Task: estimate the HSE06 on r2SCAN geometries result for a Ga atom (bonded to 4 O; 2.57 Å from the defect) at an O vacancy (charge +2; the missing O was bonded to 2 In and 1 Ga; nearest metals Ga at 2.1 Å, In at 2.5 Å, In at 2.5 Å, Ga at 2.6 Å and Ga at 3.3 Å) in InGaZnO4 in the amorphous phase (remark: such values missed their lab check; a learned potential made the glass).
Answer: NQCC C_Q for Ga-71 13.4 MHz